Within r2SCAN+U, trigonal Pt2TiO6 [P-31m, trigonal] is found to have a V/N of 10.6 Å^3/atom.
Within r²SCAN, CsCdSbTe3 [Cmcm] is found to have a V/N of 38.1 Å^3/atom.